Computed values

r²SCAN+rVV10 predicts that the (110) surface of PaTe (Pm-3m) has an electron work function of 3.24 eV.
r²SCAN predicts that CsLiH2 (Cmce, orthorhombic) has a volumetric elastic modulus of 15 GPa, a shear modulus of 8 GPa and an elastic modulus (E) of 20 GPa.